Computed values

CdZn3S3Se in R3m / r2SCAN+D3(BJ)-ATM / calculated direct band gap: 1.761 eV
ZnCuBa2O4 in P4/mmm / SevenNet-l3i5 (machine-learned potential) / ΔHf: -1.76 eV per atom
A15 V3Sb / HSE06 / lowest zone-center optical phonon frequency (negative if imaginary): -93.16 1/cm
layered hexagonal MoMgN2, uniaxial strain ∥ [0001]: -1% / PBEsol / lowest zone-center optical phonon frequency (negative if imaginary): 125.1 1/cm / relative permittivity εr (electronic contribution, averaged over directions): 11.61 / n∞ (orientational average): 3.407
AlRuY in P-6m2, in the unit cell of YRuGa / HSE06 / calculated energy gap: 0.00 eV
NiMnCo2B2 in Fmm2 / r2SCAN / magnetic moment: 1.08 μB/atom
AgCuY2 in Amm2 / PET-OMat-S (machine-learned potential) / bulk elastic modulus: 63 GPa
Hf2MgC in R-3m / PBEsol / longitudinal acoustic velocity (polycrystalline average): 4.113 km s⁻¹ / aggregate shear-wave velocity VS: 2.125 km s⁻¹ / ΘD (elastic): 272.1 K
YSc3Al4Ge4 in Cm / SevenNet-0 (machine-learned potential) / volume per atom: 18.9 Å³ per atom
FePd in I41/amd / PBEsol / DOS within ~0.2 eV of EF: 1.024 states/eV per atom / average vF: 2.859 10⁵ m/s / spin polarization near the Fermi level: -72.99 % / VRH shear modulus G: 66.36 GPa / modulus of elasticity (Hill average): 178.6 GPa / c11: 239.5 GPa
Ni2AuAgSr2Si4 in C222 / r2SCAN+rVV10 / volume per atom: 18.0 Å³ per atom
Li3PSe4 in I-42m / PBEsol / bulk elastic modulus: 29 GPa
AgKCsSb in Ama2 / PBEsol / CBM effective mass: 0.63 m₀
BaSrAg4 in Immm, on the lattice of BaSrCu4 / PBEsol / DOS within ~0.2 eV of EF: 0.432 states/eV per atom
SnAu2Mg in P4/mmm / SevenNet-l3i5 (machine-learned potential) / c11: 91.85 GPa / c12: 59.81 GPa / c13: 75.60 GPa / c33: 90.23 GPa / c44: 3.22 GPa
Ga3Mg in Pm-3m / mBEEF (remark: doubtful) / average vF: 12.58 10⁵ m/s